Si (Fd-3m) doped with 1.56 at.% substitutional B (7.7×10²⁰ cm⁻³), periodic charge-neutral doping, pristine r2SCAN lattice constants
functional: r²SCAN
remark: not checked against measurements
calculated strain-only band gap change ΔEg on doping: -0.023 eV

amorphous InGaZnO4 of low density (5.24 g/cm³), O atom (bonded to 1 In, 1 Ga and 2 Zn; 2.61 Å from the defect) at an O vacancy holding one H (charge -1; as H on metal; the missing O was bonded to 2 Ga and 1 Zn; nearest metals Ga at 1.4 Å, Ga at 1.4 Å, Zn at 1.9 Å, Ga at 3.8 Å and In at 3.8 Å)
functional: LAK on r2SCAN geometries
remark: such values missed their lab check; a learned potential made the glass; metals trap two of the electrons, and in HSE06 such forms are almost never as stable as charge +1
C_Q(¹⁷O): 2.31 MHz

amorphous indium gallium zinc oxide with an atomic ratio of In:Ga:Zn = 4:2:3, In atom (bonded to 6 O; 2.77 Å from the defect) at interstitial H (charge -1; as H on metal; nearest metals Ga at 1.8 Å, In at 1.8 Å, Zn at 2.5 Å, In at 2.8 Å and Ga at 2.8 Å)
functional: LAK on r2SCAN geometries
remark: such values missed their lab check, which had only other elements; a learned potential made the glass; usually not the lowest form at this charge; the sign means little, as η is near 1
¹¹⁵In nuclear quadrupole coupling constant (C_Q): 127 MHz

aqueous conversion of [Co(CH3O3S)(H2O)5]⁺ (octahedral, quartet, ligand bound by 1 sulfuryl O) to [Co(CH3O3S)(H2O)4]⁺ (octahedral, quartet, ligand bound by 2 sulfuryl O), balanced by liquid water; ligand, in any protonation state: methanesulfonate
functional: ωB97M-V/SMD//B3LYP-D4 with no outer waters
remark: not checked against measurements
standard Gibbs free energy change at 25 °C: 14.4 kJ mol⁻¹